Crystal & Symmetry & Functional & Result & experiment \\
\hline
fluorite-type NiSi$_2$ & - & DFT (r2SCAN) & ρ 4.89 g cm⁻³; E$_{compound}$ − E$_{competing}$ phases -29 meV per atom; cohesive energy 5.01 eV/atom; DOS at the Fermi level 0.27 per eV per atom & density 4.93 g/cm³ \\
As1 Ga3 Se3 & Cm & r2SCAN+rVV10 & ρ 5.13 g cm⁻³; E$_{compound}$ − E$_{competing}$ phases 10 meV per atom; cohesive energy 3.51 eV/atom & - \\
Al6 Mn1 Si2 & P$\bar{6}$2m & DFT (r2SCAN) & ρ 3.27 g cm⁻³; E$_{compound}$ − E$_{competing}$ phases 142 meV per atom; cohesive energy 3.76 eV/atom; DOS at the Fermi level 0.28 per eV per atom & - \\
ordered Ga$_{1.5}$Al$_{0.5}$O$_3$ & P$\bar{1}$ & r2SCAN+rVV10 & ρ 5.47 g cm⁻³; E$_{compound}$ − E$_{competing}$ phases 4 meV per atom; cohesive energy 5.44 eV/atom & - \\